Simulation summary

CaRh2 (space group Fd-3m) | DFT (r2SCAN) | V/N 17.6 Å3/atom